At the r2SCAN with semicore states level, an O atom (bonded to 2 In and 2 Zn at 2.00 to 2.20 Å) in amorphous InGaZnO4 (defect-free, quenched sample 1) (remark: such values missed their lab check; a learned potential made the glass) shows an oxygen-17 quadrupolar coupling C_Q of -1.79 MHz.